cubic AuZn3 (Pm-3m)
functional: r²SCAN
frequency of the lowest Γ-point optical mode (negative values denote imaginary frequencies): 79.36 cm^-1

trigonal AgCuCl2 (P3m1), (0001) biaxial strain, ε = +1.2%
functional: GGA-PBE
frequency of the lowest Γ-point optical mode (negative values denote imaginary frequencies): 23.81 cm^-1

tetragonal Al2AsN (P4/mmm), -3% [100] uniaxial strain
functional: r²SCAN
frequency of the lowest Γ-point optical mode (negative values denote imaginary frequencies): -347.4 cm^-1

GaAlN2 (R3m), +2% biaxial strain in the (0001) plane
functional: GGA-PBE
frequency of the lowest Γ-point optical mode (negative values denote imaginary frequencies): 179.9 cm^-1

tetragonal HfTiN2 (P4/mmm), same cell size and shape as HfZrN2
functional: GGA-PBE
frequency of the lowest Γ-point optical mode (negative values denote imaginary frequencies): 161.7 cm^-1

cubic Ag3NO4 (P-43n)
functional: r²SCAN
frequency of the lowest Γ-point optical mode (negative values denote imaginary frequencies): -53.33 cm^-1

monoclinic Sn2GeSi5 (Cm)
functional: MACE-MPA-0 (machine-learned potential)
frequency of the lowest Γ-point optical mode (negative values denote imaginary frequencies): 70.63 cm^-1

rhombohedral BiSbSe2Te (R3m)
functional: DFT-LDA
frequency of the lowest Γ-point optical mode (negative values denote imaginary frequencies): 52.38 cm^-1